amorphous SiO2 surface with an OH density of 4.1 nm⁻², butyl(dimethylamino)dimethylsilane adsorbed, 1.45 nm² surface unit cell
functional: r²SCAN+rVV10
remark: not checked against measurements; one patch of a glass that a learned potential made; the slab has a lower form
adsorption energy for molecular (undissociated) adsorption, negative if favourable: -1.21 eV

bare (110) face of tungsten, bis(tert-butylimido)bis(dimethylamido)molybdenum adsorbed on a full inhibitor layer of trimethoxy(propyl)silane (bound by Si(nPr)(OMe)3 → SiC5H13O2* + CH2O* + ½ H2; 2.0 per nm²), less one molecule per cell,, 1.48 nm² surface unit cell
functional: optB88-vdW//r²SCAN+rVV10
remark: not checked against measurements; the reference layer relaxed to a lower form
adsorption energy for molecular (undissociated) adsorption, negative if favourable: -1.64 eV

non-crystalline Si3N4 with areal densities of 4.3 F and 4.3 NH per square nanometre, MoCl5 adsorbed, 1.16 nm² surface unit cell
functional: optB88-vdW//r²SCAN+rVV10
remark: not checked against measurements; one patch of a glass that a learned potential made; the slab has a lower form
adsorption energy for molecular (undissociated) adsorption, negative if favourable: -1.02 eV

clean TiN(100), bis(ethylcyclopentadienyl)ruthenium adsorbed on a full inhibitor layer of 1-hexyne (bound by BuCCH → C6H9* + ½ H2; 5.6 per nm²), 1.78 nm² surface unit cell
functional: r²SCAN+rVV10
remark: not checked against measurements
adsorption energy for molecular (undissociated) adsorption, negative if favourable: -0.54 eV

bare (0001) face of ruthenium, tetrakis(tert-butoxo)hafnium adsorbed on a full inhibitor layer of 3-hexyne (bound by hexyne → C6H9* + ½ H2; 3.2 per nm²), 1.57 nm² surface unit cell
functional: rev-vdW-DF2//r²SCAN+rVV10
remark: not checked against measurements
adsorption energy for molecular (undissociated) adsorption, negative if favourable: -0.85 eV